Calculated properties

crystal & system & theory & remark & force on the projectile [eV/Å] & distance from the projectile to the nearest Cl atom [Å] & kinetic energy of the projectile [eV] \\
\hline
Cl-terminated Si(100)-(2×1) (one Cl per dimer atom) & one impact of a neutral 75 eV Ar atom, along the surface normal, aimed 0.1 Å off the outermost atom (Cl), line of flight 0.10 Å from Cl located 1.9 Å above the top and 0.67 Å from Si at the top, substrate at 0 K, at maximum projectile force & r2SCAN molecular dynamics & one trajectory, not a mean & 128.1 & 1.22 & 17.85 \\